crystal & method & remark & result \\
\hline
amorphous Fe–Y–B (67 at.% Fe, 20 at.% Y and 13 at.% B) & r2SCAN meta-GGA & a learned potential made the glass & density 6.343 g/cm³; mean coordination 11.7; mean bond length 2.708 Å; formation energy 0.0706 eV/atom \\
amorphous GeHfTiBiO$_{x}$ (Ge:Hf:Ti:Bi = 64:21:9:6) & r²SCAN+rVV10 & a learned potential made the glass & density 5.327 g/cm³; Young's modulus 68.2 GPa; mean coordination of the cations 4.72; mean bond length 1.901 Å; formation energy -2.25 eV/atom \\
amorphous Sn72In28 oxide & r²SCAN+rVV10 & a learned potential made the glass & density 6.695 g/cm³; Young's modulus 121 GPa; mean coordination of the cations 5.90; mean bond length 2.098 Å; formation energy -1.75 eV/atom \\
amorphous Ge–Se–S (33 at.% Ge, 44 at.% Se and 23 at.% S) & r²SCAN+rVV10 & a learned potential made the glass & density 3.703 g/cm³; Young's modulus 16.4 GPa; mean coordination 2.65; mean bond length 2.329 Å; formation energy -0.226 eV/atom \\
amorphous Sb–Se–S (19 at.% Sb, 38 at.% Se and 43 at.% S) & r²SCAN+rVV10 & a learned potential made the glass & density 3.835 g/cm³; Young's modulus 14.6 GPa; mean bond length 2.398 Å; formation energy -0.0191 eV/atom \\
amorphous Fe–B–P (74 at.% Fe, 20 at.% B and 6 at.% P) & r2SCAN meta-GGA & a learned potential made the glass & density 7.161 g/cm³; mean coordination 12.0; mean bond length 2.459 Å; formation energy -0.0373 eV/atom \\
amorphous Co–Ta–P (68 at.% Co, 18 at.% Ta and 14 at.% P) & r2SCAN meta-GGA & a learned potential made the glass & density 10.64 g/cm³; mean coordination 12.2; mean bond length 2.568 Å; formation energy -0.128 eV/atom \\
amorphous zirconium titanium oxide (Zr$_{0.84}$Ti$_{0.16}$O$_{2}$) & r²SCAN+rVV10 & a learned potential made the glass & density 5.261 g/cm³; Young's modulus 132 GPa; mean coordination of the cations 6.42; mean bond length 2.106 Å; formation energy -3.60 eV/atom \\
amorphous HfLuAlO$_{x}$ (Hf:Lu:Al = 55:34:11) & r²SCAN+rVV10 & a learned potential made the glass & density 8.657 g/cm³; Young's modulus 135 GPa; mean coordination of the cations 6.00; mean bond length 2.121 Å; formation energy -3.70 eV/atom \\
amorphous Ga–Ge–Se (12 at.% Ga, 40 at.% Ge and 48 at.% Se) & a learned potential & - & density 4.733 g/cm³; number density 37.84 atoms/nm³; mean coordination 3.192 \\
amorphous InSiSnO$_{x}$ (In:Si:Sn = 84:10:6) & r²SCAN+rVV10 & a learned potential made the glass & density 6.431 g/cm³; Young's modulus 110 GPa; mean coordination of the cations 5.47; mean bond length 2.116 Å; formation energy -1.91 eV/atom \\
amorphous Sb44P5Se27Te24 & r²SCAN+rVV10 & a learned potential made the glass & density 5.500 g/cm³; Young's modulus 21.5 GPa; mean coordination 2.71; mean bond length 2.754 Å; formation energy -0.0528 eV/atom \\
amorphous zirconium silicon tellurium oxide (Zr/(Zr+Si+Te) = 0.32, Si/(Zr+Si+Te) = 0.17) & r²SCAN+rVV10 & a learned potential made the glass & density 4.865 g/cm³; Young's modulus 57.6 GPa; mean coordination of the cations 4.70; mean bond length 1.976 Å; formation energy -2.22 eV/atom \\
amorphous Zr35Al34Hf20Ba11 oxide & r²SCAN+rVV10 & a learned potential made the glass & density 5.621 g/cm³; Young's modulus 124 GPa; mean coordination of the cations 5.85; mean bond length 2.141 Å; formation energy -3.50 eV/atom \\
amorphous In65Zn18Si17 oxide & r²SCAN+rVV10 & a learned potential made the glass & density 5.966 g/cm³; Young's modulus 96.8 GPa; mean coordination of the cations 5.12; mean bond length 2.068 Å; formation energy -1.99 eV/atom \\
amorphous SiYAlLaO$_{x}$ (Si:Y:Al:La = 41:24:18:17) & r²SCAN+rVV10 & a learned potential made the glass & density 4.043 g/cm³; Young's modulus 86.7 GPa; mean coordination of the cations 5.24; mean bond length 2.075 Å; formation energy -3.40 eV/atom \\
amorphous LaSiTaAlO$_{x}$ (La:Si:Ta:Al = 44:36:13:7) & a learned potential & - & density 5.067 g/cm³; number density 68.26 atoms/nm³; mean coordination of the cations 5.706 \\
amorphous Ge–Te–Se (34 at.% Ge, 49 at.% Te and 17 at.% Se) & r²SCAN+rVV10 & a learned potential made the glass & density 5.108 g/cm³; Young's modulus 21.2 GPa; mean coordination 2.68; mean bond length 2.588 Å; formation energy -0.00472 eV/atom \\
amorphous titanium silicon zirconium germanium oxide (Si/(Ti+Si+Zr+Ge) = 0.25, Zr/(Ti+Si+Zr+Ge) = 0.25, Ge/(Ti+Si+Zr+Ge) = 0.22) & r²SCAN+rVV10 & a learned potential made the glass & density 3.880 g/cm³; Young's modulus 90.9 GPa; mean coordination of the cations 5.02; mean bond length 1.893 Å; formation energy -2.92 eV/atom \\
amorphous HfLaO$_{x}$ (Hf:La = 92:8) & r²SCAN+rVV10 & a learned potential made the glass & density 9.317 g/cm³; Young's modulus 151 GPa; mean coordination of the cations 6.67; mean bond length 2.151 Å; formation energy -3.74 eV/atom \\
amorphous Ge36Sb15Se44S5 & r²SCAN+rVV10 & a learned potential made the glass & density 4.838 g/cm³; Young's modulus 25.6 GPa; mean coordination 2.89; mean bond length 2.514 Å; formation energy -0.116 eV/atom \\
amorphous Ga–Ge–Si–Se (26 at.% Ga, 6 at.% Ge, 6 at.% Si and 62 at.% Se) & r²SCAN+rVV10 & a learned potential made the glass & density 4.371 g/cm³; Young's modulus 25.8 GPa; mean coordination 3.01; mean bond length 2.409 Å; formation energy -0.490 eV/atom \\
amorphous Sn55Ge25In20 oxide & r²SCAN+rVV10 & a learned potential made the glass & density 6.126 g/cm³; Young's modulus 111 GPa; mean coordination of the cations 5.45; mean bond length 2.030 Å; formation energy -1.74 eV/atom \\
amorphous Co–Fe–Ta–B (54 at.% Co, 17 at.% Fe, 8 at.% Ta and 21 at.% B) & r2SCAN meta-GGA & a learned potential made the glass & density 9.266 g/cm³; mean coordination 12.2; mean bond length 2.454 Å; formation energy -0.0224 eV/atom \\